Compound	Space group	Theory	Threshold energy for strong absorption (10 per micrometer) [eV]	R(589 nm) [%]	n at 589 nm	Extinction coefficient k at 589 nm	n at 193 nm	Extinction coefficient k at 193 nm
ThTeF₂	Pmmn	B1WC	2.500	24.01	2.921	0.001	2.343	1.741